When Y2Pt4PbGa [P-3m1] is calculated with HSE06 (remark: doubtful: it includes the strain energy of another functional's geometry), the formation energy per atom is -1.07 eV atom⁻¹. When IrSn2 [Fm-3m] is calculated with HSE06 (remark: doubtful: it includes the strain energy of another functional's geometry), the formation energy per atom is -0.38 eV atom⁻¹. We ran r2SCAN+rVV10 on Co4Ta2Si3Ge [Amm2] and found that its formation energy per atom is -0.33 eV atom⁻¹. When Rh2Co3PtAl2 [Pmmm] is calculated with r2SCAN+rVV10 (remark: doubtful: it includes the strain energy of another functional's geometry), the formation energy per atom is -0.40 eV atom⁻¹. When CrRuIr2 [P4/mmm] is calculated with LDA (remark: doubtful: it includes the strain energy of another functional's geometry), the formation energy per atom is -0.08 eV atom⁻¹. We ran r2SCAN on CsCl-type iron rhodium and found that its formation energy per atom is -0.24 eV atom⁻¹. We ran MACE-MPA-0 (machine-learned potential) on NiRu6Al [P4/mmm] and found that its formation energy per atom is 0.00 eV atom⁻¹. We ran PBEsol on V4NbCN4 [R3m] and found that its formation energy per atom is -1.05 eV atom⁻¹. We ran OFR2 on PdSn3Bi3 [I4mm] (remark: doubtful: it includes the strain energy of another functional's geometry) and found that its formation energy per atom is 0.03 eV atom⁻¹. We ran vdW-DF-cx on CsRb2BiO4 [I-42m] and found that its formation energy per atom is -1.40 eV atom⁻¹. When MgZrIrCo [P-43m] is calculated with MACE-MPA-0 (machine-learned potential), the formation energy per atom is -0.45 eV atom⁻¹. When NdSH [P4/nmm] is calculated with PBEsol, the formation energy per atom is -1.55 eV atom⁻¹. We ran PBEsol on ZrTiPt10P2 [I4/mmm] and found that its formation energy per atom is -0.76 eV atom⁻¹. We ran MS-B86bl on ZrV2C2 [Immm] and found that its formation energy per atom is -0.68 eV atom⁻¹. We ran PET-OMat-S (machine-learned potential) on HfCoGa5 [P4/mmm] and found that its formation energy per atom is -0.35 eV atom⁻¹. We ran r2SCAN-L on wurtzite magnesium sulfide (started as wurtzite) and found that its formation energy per atom is -1.61 eV atom⁻¹. Measurements on MgS (niningerite, Fm-3m) find a formation enthalpy of -348 kJ/mol (298.15 K).